Calculated properties

Formula	Symmetry	Case	Method	Remark	Result
GeSi3	P-4m2	Nb on Ge's site, an ordered alloy, with the pure elements as reservoirs	HSE06	a hybrid suits this metal reservoir poorly; not checked against measurements	formation energy with Fermi level in mid gap 3.12 eV; most stable charge with Fermi level in mid gap 0.00 e; formation energy with Fermi level at valence band top (charge +1) 2.86 eV; formation energy with Fermi level at valence band top (charge 0) 3.12 eV; formation energy with Fermi level at valence band top (charge -1) 3.64 eV
α-quartz silica	P3221, #154	Sb_Si center, chemical potentials referenced to the elemental phases	HSE06	not checked against measurements	formation energy with Fermi level in mid gap 7.21 eV; most stable charge with Fermi level in mid gap 0.00 e; formation energy with Fermi level at valence band top (charge +1) 3.58 eV; formation energy with Fermi level at valence band top (charge 0) 7.21 eV; formation energy with Fermi level at valence band top (charge -1) 11.17 eV
In4AsP3	P-43m, #215	F_i center, ordered compound, μ_i set to the pure elements	rev-vdW-DF2 with HSE06 band edges	a lower state may be missing; not checked against measurements	formation energy with Fermi level in mid gap -2.57 eV; most stable charge with Fermi level in mid gap -1 e
cubic zinc telluride	-	Sn_Zn center, chemical potentials referenced to the elemental phases	HSE06	not checked against measurements	formation energy with Fermi level in mid gap 2.28 eV; most stable charge with Fermi level in mid gap 0.00 e; formation energy with Fermi level at valence band top (charge +2) 0.52 eV; formation energy with Fermi level at valence band top (charge +1) 1.25 eV; formation energy with Fermi level at valence band top (charge 0) 2.28 eV
3C-silicon carbide	-	Pb_C center, chemical potentials referenced to the elemental phases	rev-vdW-DF2 with HSE06 band edges	not converged with the cell's size; not checked against measurements	formation energy with Fermi level in mid gap 9.49 eV; most stable charge with Fermi level in mid gap 1 e
B4 zinc oxide	-	C_O center, chemical potentials referenced to the elemental phases	rev-vdW-DF2 with HSE06 band edges	not checked against measurements	formation energy with Fermi level in mid gap 7.32 eV; most stable charge with Fermi level in mid gap 1 e
h-BN	P63/mmc	Ru on B's site, with the pure elements as reservoirs	rev-vdW-DF2 with HSE06 band edges	not converged with the cell's size; not checked against measurements	formation energy with Fermi level in mid gap 7.73 eV; most stable charge with Fermi level in mid gap 0.00 e
zinc-blende indium phosphide	F-43m, #216	Be_In center, chemical potentials referenced to the elemental phases	HSE06	not checked against measurements	formation energy with Fermi level in mid gap 0.56 eV; most stable charge with Fermi level in mid gap -1 e; formation energy with Fermi level at valence band top (charge -1) 1.27 eV
PZT 50/50 (Pb2ZrTiO6)	R3m, #160	C_i center, chemical potentials referenced to the elemental phases	r2SCAN with HSE06 band edges	a lower state may be missing; not checked against measurements	formation energy with Fermi level in mid gap 2.00 eV; most stable charge with Fermi level in mid gap 4 e
zinc-blende gallium antimonide	F-43m, #216	Cl_i center, chemical potentials referenced to the elemental phases	r2SCAN+rVV10 with HSE06 band edges	an unsure finite-size correction; a lower state may be missing; not converged with the cell's size; not checked against measurements	formation energy with Fermi level in mid gap 0.79 eV; most stable charge with Fermi level in mid gap 1 e
zirconia (ZrO2)	Pca21, #29	Er_Zr center, chemical potentials referenced to the elemental phases	rev-vdW-DF2 with HSE06 band edges	the guest's 4f shell is frozen; not checked against measurements	formation energy with Fermi level in mid gap 0.56 eV; most stable charge with Fermi level in mid gap -1 e
InAl7N8	Cm	interstitial Ar, an ordered alloy, with the pure elements as reservoirs	r2SCAN with HSE06 band edges	a lower state may be missing; not checked against measurements	formation energy with Fermi level in mid gap 9.53 eV; most stable charge with Fermi level in mid gap 0.00 e
indium gallium zinc oxide (ZnInGaO4)	R3m, #160	Pt_i center, chemical potentials referenced to the elemental phases	r2SCAN with HSE06 band edges	a lower state may be missing; not checked against measurements	formation energy with Fermi level in mid gap 2.94 eV; most stable charge with Fermi level in mid gap 2 e
C-type scandium oxide	-	Cr_Sc center, substitutional 8a site bonded to 6 O, mean bond length at the site 2.12 Å, atoms exchanged with the pure elemental phases	HSE06	a hybrid suits this metal reservoir poorly; not checked against measurements	formation energy with Fermi level in mid gap 3.63 eV; most stable charge with Fermi level in mid gap 0.00 e; formation energy with Fermi level at valence band top (charge +2) 1.83 eV; formation energy with Fermi level at valence band top (charge +1) 2.24 eV; formation energy with Fermi level at valence band top (charge 0) 3.63 eV; formation energy with Fermi level at valence band top (charge -1) 8.36 eV
1T-hafnium disulfide	P-3m1, #164	Al_Hf center, chemical potentials referenced to the elemental phases	rev-vdW-DF2 with HSE06 band edges	not checked against measurements	formation energy with Fermi level in mid gap 2.54 eV; most stable charge with Fermi level in mid gap -1 e
wurtzite cadmium sulfide	-	Ru_i center, chemical potentials referenced to the elemental phases	rev-vdW-DF2 with HSE06 band edges	a lower state may be missing; not checked against measurements	formation energy with Fermi level in mid gap 3.16 eV; most stable charge with Fermi level in mid gap 2 e
alpha-quartz germanium dioxide	-	As_O center, chemical potentials referenced to the elemental phases	r2SCAN with HSE06 band edges	not checked against measurements	formation energy with Fermi level in mid gap 4.60 eV; most stable charge with Fermi level in mid gap 1 e
rhombohedral yttrium oxyfluoride	R-3m, #166	N_F center, chemical potentials referenced to the elemental phases	rev-vdW-DF2 with HSE06 band edges	not checked against measurements	formation energy with Fermi level in mid gap 7.26 eV; most stable charge with Fermi level in mid gap -2 e
o-hafnium oxide	Pca21, #29	Ti_Hf center, chemical potentials referenced to the elemental phases	r2SCAN with HSE06 band edges	not checked against measurements	formation energy with Fermi level in mid gap 1.90 eV; most stable charge with Fermi level in mid gap 0.00 e
tausonite (strontium titanate)	-	Y_Ti center, chemical potentials referenced to the elemental phases	r2SCAN with HSE06 band edges	not checked against measurements	formation energy with Fermi level in mid gap 2.06 eV; most stable charge with Fermi level in mid gap -1 e
trigonal tellurium	-	H_i center, chemical potentials referenced to the elemental phases	r2SCAN+rVV10 with HSE06 band edges	an unsure finite-size correction; not checked against measurements	formation energy with Fermi level in mid gap 0.89 eV; most stable charge with Fermi level in mid gap 1 e
tetragonal lead titanate	P4mm, #99	S_O center, at the 1b position with 1 titanium neighbors averaging 1.76 Å away, atoms exchanged with the elements in their pure form	HSE06	not checked against measurements	formation energy with Fermi level in mid gap 3.06 eV; most stable charge with Fermi level in mid gap 0.00 e; formation energy with Fermi level at valence band top (charge 0) 3.06 eV
c-indium oxide	-	Y_In center, Wyckoff 24d, CN = 6 (O), d_avg = 2.19 Å, μ_i = μ_i(elemental phase)	r2SCAN with HSE06 band edges	not checked against measurements	formation energy with Fermi level in mid gap -4.73 eV; most stable charge with Fermi level in mid gap 0.00 e
zinc-blende GeSi	F-43m	Fe on Ge's site, with the pure elements as reservoirs	HSE06	a hybrid suits this metal reservoir poorly; not checked against measurements	formation energy with Fermi level in mid gap 2.21 eV; most stable charge with Fermi level in mid gap 0.00 e; formation energy with Fermi level at valence band top (charge 0) 2.21 eV; formation energy with Fermi level at valence band top (charge -1) 2.87 eV; formation energy with Fermi level at valence band top (charge -2) 3.86 eV
B1 magnesium oxide	-	P_i center, chemical potentials referenced to the elemental phases	rev-vdW-DF2 with HSE06 band edges	a lower state may be missing; an unsure finite-size correction; not checked against measurements	formation energy with Fermi level in mid gap 9.15 eV; most stable charge with Fermi level in mid gap 3 e
hexagonal molybdenum disilicide	-	S_Si center, chemical potentials referenced to the elemental phases	r2SCAN with HSE06 band edges	an unsure finite-size correction; not checked against measurements	formation energy with Fermi level in mid gap 2.74 eV; most stable charge with Fermi level in mid gap 0.00 e
2H-MoTe2	P63/mmc	P on Mo's site, with the pure elements as reservoirs	r2SCAN+rVV10 with HSE06 band edges	not checked against measurements	formation energy with Fermi level in mid gap 3.06 eV; most stable charge with Fermi level in mid gap 0.00 e
alpha-As2Te3	C2/m	interstitial Li, with the pure elements as reservoirs	r2SCAN+rVV10 with HSE06 band edges	a lower state may be missing; not checked against measurements	formation energy with Fermi level in mid gap -1.23 eV; most stable charge with Fermi level in mid gap 1 e
carbon (C)	Fd-3m, #227	Sn_C center, chemical potentials referenced to the elemental phases	r2SCAN with HSE06 band edges	not converged with the cell's size; not checked against measurements	formation energy with Fermi level in mid gap 14.20 eV; most stable charge with Fermi level in mid gap 0.00 e
tetragonal barium titanate	P4mm, #99	N_O center, substitutional on Wyckoff site 2c, surrounded by 2 titanium atoms at a mean 1.99 Å, atoms taken from and returned to the pure elements	r2SCAN with HSE06 band edges	the perfect host is probably unstable at 0 K; not checked against measurements	formation energy with Fermi level in mid gap 5.00 eV; most stable charge with Fermi level in mid gap -1 e
2H-MoS2	P63/mmc	Si on Mo's site, with the pure elements as reservoirs	rev-vdW-DF2 with HSE06 band edges	not checked against measurements	formation energy with Fermi level in mid gap 3.71 eV; most stable charge with Fermi level in mid gap -2 e
hexagonal gallium nitride	-	B_i center, chemical potentials referenced to the elemental phases	r2SCAN with HSE06 band edges	a lower state may be missing; an unsure finite-size correction; not checked against measurements	formation energy with Fermi level in mid gap 3.27 eV; most stable charge with Fermi level in mid gap 3 e